r2SCAN+rVV10 run on amorphous HfO₂ with 6.7 OH/nm², reaction O-[C3H9Si]* + Hf(NMe2)4 → O-Hf(NMe2)3* + [C3H9Si]NMe2 (Hf(NMe2)4 = tetrakis(dimethylamido)hafnium) at a full inhibitor layer of chlorotrimethylsilane (bound by SiMe3Cl + H* → SiC3H9* + HCl; 2.5 per nm²), less one molecule per cell,, cell footprint 1.19 nm² (remark: not checked against measurements; one patch of a glass that a learned potential made; other bonds change too) finished: reaction energy (from the separated reactants to the adsorbed products) = -1.41 eV, reaction energy (from the separated reactants to the separated products) = -0.62 eV
rev-vdW-DF2//r2SCAN+rVV10 run on amorphous Al₂O₃ with 7.2 OH/nm², reaction [C2H5O]* + MoCl5 → Cl* + [C2H5O]MoCl4 at a full inhibitor layer of ethanol (bound by EtOH + OH* → C2H5O* + H2O; 5.4 per nm²), cell footprint 1.11 nm² (remark: not checked against measurements; in the adsorbed product the ligand only bridges to the surface; one patch of a glass that a learned potential made; the slab has a lower form) finished: reaction energy (from the separated reactants to the adsorbed products) = -1.61 eV